Simulation summary

crystal	case	functional	remark	barrier for 10 Å migration out of its deepest site [eV]
excess Mo atom in a SiC:H dielectric with 42% H	charge 0, mean over cells	DD-PBE0 on r2SCAN geometries	not checked against measurements; the glass is a bond-switching model; a saddle is unconfirmed; a lower path may be missing	4.00
Ca atom dissolved interstitially in amorphous SiO2	charge +2, mean over cells	PBEsol on r2SCAN geometries	not checked against measurements; a learned potential made the glass	0.98